Computed values

[DFT (PBEsol)] single Mo adatom on Al(111) with Ta in a quarter of its top layer (remark: not checked against measurements; the added element's arrangement is assumed): lowest hopping diffusion barrier = 1.101 eV, exchange-mechanism migration barrier of the adatom at the surface = 1.193 eV
[HSE06 hybrid DFT] an O vacancy with added 2 F near the interface of Al2O3 on As-terminated GaAs(001), 1.8 Å into the amorphous Al2O3 from interface 1, the upper As-terminated (001) face of GaAs against Al2O3 (remark: one site in one model; not checked against measurements): passivation reaction energy relative to F2 molecules, with the Fermi level at GaAs midgap (negative if exothermic) = -9.71 eV, passivation reaction energy (negative if exothermic) from 2 HF, releasing H2 (Fermi level at mid-gap of GaAs) = -3.90 eV
[r²SCAN on HSE06 geometries] c-BN, nickel replacing boron, charge +1, spin 1, about Cs symmetry, nucleus: N with 4 B at 1.55 to 1.57 Å, 3.97 Å from the atom with the most spin, mean of 2 alike: e²Qq/h (¹⁴N) = -0.19 MHz, spin density integrated over the atom's Voronoi cell = 0.022 electrons
[r2SCAN meta-GGA] AlAs:Te (F-43m, N_Te = 6.8×10²⁰ cm⁻³, 3.12% of As sites), neutral dopants in a periodic supercell, undoped r2SCAN lattice parameters, without SOC (remark: not checked against measurements): band velocity at E_F normalised to the undoped value after correction for band folding by the dopant array = 1.01, band-unfolding weight on the Fermi surface = 95 %, tellurium admixture in the band at the Fermi energy = 3.2 %, replaced-atom character of the undoped band at the Fermi surface = 1.3 %